Computed values

r2SCAN + spin-orbit coupling predicts that Rb2KHg2Cl7 (space group I4/mmm) has a magnitude of the valence-band spin splitting of 0.00 meV, a linear spin-splitting coefficient for holes of 0.00 eV Å, a conduction-band spin splitting Δc of 0.00 meV and a spin-splitting parameter α of the conduction band of 0.00 eV Å.
r2SCAN+U predicts that F₄MoTl (space group C2/c) has a mean Bader atomic volume of thallium of 28.4 Å^3, a mean Bader atomic volume of molybdenum of 12.8 Å^3 and a mean Bader atomic volume of fluorine of 14.4 Å^3.
r²SCAN predicts that B₃Si₃W₁₀ (space group Fmm2) has a W 5d orbital occupancy per atom of 5.0, a centre of gravity of the occupied W 5d states with respect to the Fermi energy of -3.76 eV, a Si 3p orbital occupancy per atom of 2.8, a centre of gravity of the occupied Si 3p states with respect to the Fermi energy of -5.24 eV, a B 2p orbital occupancy per atom of 2.6 and a centre of gravity of the occupied B 2p states with respect to the Fermi energy of -5.14 eV.
r2SCAN+rVV10 shifted to the HSE06 gap predicts that P₂RbS₇Sc (space group C2) has a long-wavelength refractive index of 2.21, an electronic part of the relative permittivity (εel) of 4.86, a real part of the complex refractive index at 589 nm of 2.31, a zero-frequency electronic birefringence Δn(0) of 0.098, a birefringence Δn at 589 nm of 0.130 and an Abbe no. of 16.
r²SCAN predicts that Re₄V₅ (space group I4/mmm) has a ⟨q_Bader⟩(V) of 0.74 e and a ⟨q_Bader⟩(Re) of -0.92 e.
r²SCAN predicts that Ir₅La₈Sr (space group C2/m) has a mean Bader atomic volume of strontium of 50.3 Å^3, a mean Bader atomic volume of lanthanum of 31.4 Å^3 and a mean Bader atomic volume of iridium of 34.2 Å^3.
r2SCAN+U+rVV10 shifted to the HSE06 gap gives Cl₆RbVZn (space group C2) a long-wavelength refractive index of 1.73, an electronic part of the relative permittivity (εel) of 3.00, a real part of the complex refractive index at 589 nm of 1.77, a zero-frequency electronic birefringence Δn(0) of 0.033, a birefringence Δn at 589 nm of 0.040 and an Abbe no. of 28.
r²SCAN predicts that La3Ru2Cu (space group P4/mmm) has a volume of 23.0 Å3/atom.